DFT results

W adatom at a close-packed Cu(100) step / RPBE (remark: the same calculation in r2SCAN+rVV10 missed its lab check on metal adatoms; the adatom is metastable, as it's lower once it enters or rearranges the surface; functionals disagree on its spin) / adsorption energy at the step foot, relative to the free atom (negative = bound): -3.650 eV